(100) Si₂CN₄ surface (Aea2, orthorhombic), 8.3 Å slab by PBE → conduction band minimum below the vacuum level 2.87 eV
HfZr₃Si₂N₈ (Pm, monoclinic) by PET-OMat-S+D3(BJ) (machine-learned potential) → ΔHf -1.31 eV/atom
(112̄0) ZrNbCN surface (R3m, rhombohedral), 8.0 Å slab by PBEsol → vacuum work function 3.29 eV
(100) GaNO₄ surface (I4̄, tetragonal), 4.5 Å slab by HSE06@PBE → conduction band minimum below the vacuum level 3.96 eV
Al5In3N4P4 (Cm) by PET-OMat-S (machine-learned potential) → arithmetic mean of the Voigt and Reuss shear moduli 52.77 GPa, E_VRH 135.0 GPa, Γ-point frequency of the computational cell's topmost phonon branch 569.8 cm^-1, enthalpy of mixing ΔH_mix from the Pmc21 end members In₂NP and Al₂NP 80.10 meV/atom
B2 TiRu by WC → electronic density of states near the Fermi level (within about 0.4 eV) 0.295 states/eV per atom
SnSiO₄ (Pmn2₁, orthorhombic) by r2SCAN → calculated bandgap 2.73 eV
CuCrO₂ (C2/m, monoclinic), neutral V_O center, simulation box of 32 atoms by PBEsol → average outward relaxation of the first-neighbor shell around the defect -0.123 angstrom, maximum atomic displacement in the host lattice 0.290 angstrom
WMoS₂O₂, 2D form by revPBE → mixing energy relative to isostructural WMoO₄ and WMoS₄ sheets 45.35 meV/atom
(100) PtNiGe₂ surface (Pmn2₁, orthorhombic), 5.4 Å slab by WC → calculated bandgap 0.00 eV
M′-type NdTaO₄ by PBEsol → ΔHf -3.27 eV/atom
(112̄0) ScInN₂ surface (R3̄m, rhombohedral), 14.8 Å slab by LDA (remark: doubtful: it includes the strain energy of another functional's geometry) → surface energy σ 2.43 J/m²
FeNbSe₄ (P6̄m2, hexagonal), Co_Fe center, on 1 of 4 sublattice sites by SevenNet-l3i5 (machine-learned potential) (remark: doubtful: it includes the strain energy of another functional's geometry) → substitutional energy 0.03 eV
(112̄0) PdAuCuSn₂ surface (P3m1, trigonal), 4.4 Å slab by r2SCAN → calculated bandgap 0.00 eV
TiPdSi₂ (Pmc2₁, orthorhombic) by MACE-MPA-0 (machine-learned potential) (remark: without LO-TO splitting) → highest phonon wavenumber at q = 0 (without LO–TO splitting) 344 cm^-1
Hf2CN (P4/mmm) by LDA → electronic density of states near the Fermi level (within about 0.4 eV) 0.213 states/eV per atom, arithmetic mean of the Voigt and Reuss shear moduli 215.4 GPa, E_VRH 517.6 GPa, enthalpy of mixing ΔH_mix from the Fm3̄m end members HfN and HfC -59.91 meV/atom, isotropic Poisson ratio (VRH) 0.202, longitudinal sound velocity vl (polycrystalline) 6.473 km s⁻¹